Simulation summary

compound, symmetry, system, theory, volume [Å³ per atom]
Al₂WTi₂, C2/m, biaxially strained by -2.4% in the (001) plane, DFT (PBEsol), 15
W₂CoLa₂Sr₂O₁₂, R3̄m, -, r2SCAN meta-GGA, 13
IrTiHf₂O₈, C2/m, -, DFT (PBEsol), 11
ordered PbHf₀.₅Ti₀.₅O₃, Fm3̄m, -, r2SCAN+rVV10, 13